[HSE06] CsInBr3 [Fm-3m], (110) surface, 12.1 Å film: surface energy = 0.10 J/m2
[PBEsol] AgPRuSr(100) surface [P4/nmm, tetragonal], thickness t = 6.0 Å: surface energy = 1.25 J/m2
[MACE-MPA-0 (machine-learned potential)] TaW₃(010) surface [Immm, orthorhombic], thickness t = 6.7 Å: surface energy = 3.16 J/m2
[optPBE-vdW] GaAsO4 [C2221], (110) surface, 10.0 Å film (remark: doubtful: it includes the strain energy of another functional's geometry): surface energy = 0.82 J/m2
[PBEsol] Br₆CsMnY(112̄0) surface [P312, trigonal], thickness t = 10.5 Å: surface energy = 0.17 J/m2
[r²SCAN+SOC] CaZn₅Zr₄(110) surface [P4/mmm, tetragonal], thickness t = 9.5 Å (remark: doubtful: it includes the strain energy of another functional's geometry): surface energy = 1.47 J/m2
[r²SCAN+SOC] AsS₂Sn₆Te₃(010) surface [C2/m, monoclinic], thickness t = 6.4 Å (remark: doubtful: it includes the strain energy of another functional's geometry): surface energy = 0.32 J/m2
[PBEsol] MoRu₆W(0001) surface [P3̄m1, trigonal], thickness t = 8.6 Å: surface energy = 2.84 J/m2
[BEEF-vdW] Ge₂Sc₇Te₂(010) surface [Imm2, orthorhombic], thickness t = 13.7 Å (remark: doubtful: it includes the strain energy of another functional's geometry): surface energy = 1.44 J/m2
[HSE06] Lu₂O₂Se(112̄0) surface [P3̄m1, trigonal], thickness t = 5.6 Å: surface energy = 1.19 J/m2
[PET-OMAD-S (machine-learned potential)] BaPtSi₃(100) surface [I4mm, tetragonal], thickness t = 4.4 Å: surface energy = 0.84 J/m2
[PET-OMAD-S+D3(BJ) (machine-learned potential)] AlGeP(112̄0) surface [P3m1, trigonal], thickness t = 3.9 Å: surface energy = 1.12 J/m2
[HSE06] MgN₂V(112̄0) surface [R3̄m, rhombohedral], thickness t = 7.2 Å (remark: doubtful: it includes the strain energy of another functional's geometry): surface energy = 2.22 J/m2
[PET-OMat-S (machine-learned potential)] tetragonal SiU₃(101) surface, thickness t = 9.7 Å: surface energy = 1.57 J/m2
[MACE-MPA-0 (machine-learned potential)] InRh₂Sn(100) surface [I4/mmm, tetragonal], thickness t = 6.5 Å (remark: doubtful): surface energy = 0.71 J/m2
[HSE06] HfS₆Zr₃(010) surface [C2/m, monoclinic], thickness t = 10.7 Å (remark: doubtful: it includes the strain energy of another functional's geometry): surface energy = 0.68 J/m2
[PBEsol] ZnHfN2 [P3m1], (11-20) surface, 6.5 Å film: surface energy = 1.60 J/m2
[r2SCAN] Hf2NbCN2 [I4mm], (100) surface, 9.5 Å film: surface energy = 3.02 J/m2
[WC] F₄LiV(100) surface [Cmmm, orthorhombic], thickness t = 9.6 Å: surface energy = 1.81 J/m2
[EAM (force field)] Ag₂Cu(100) surface [P4/nmm, tetragonal], thickness t = 9.9 Å: surface energy = 1.21 J/m2
[SevenNet-l3i5 (machine-learned potential)] scheelite-type CaMoO₄(001) surface, thickness t = 11.3 Å: surface energy = 0.38 J/m2
[r²SCAN+SOC] AlTa₅W₄(110) surface [P4/mmm, tetragonal], thickness t = 6.9 Å (remark: doubtful: it includes the strain energy of another functional's geometry): surface energy = 2.94 J/m2
[r2SCAN] Ge₂Ni₂Yb(100) surface [I4/mmm, tetragonal], thickness t = 8.0 Å: surface energy = 1.45 J/m2
[TM] Al₂Cu₂Zn(100) surface [Pmmn, orthorhombic], thickness t = 8.1 Å (remark: doubtful: it includes the strain energy of another functional's geometry): surface energy = 1.63 J/m2